{"compound": "trigonal NaTlHfF6", "space_group": "P-31c", "method": "r2SCAN meta-GGA", "effective mass of electrons [m_0]": 0.77}